First-principles data

According to rSCAN, wurtzite CdTe (space group P6₃mc, hexagonal) (remark: doubtful: it includes the strain energy of another functional's geometry) has a total energy per atom referenced to the zinc-blende (B3) structure of 3.23 meV per atom.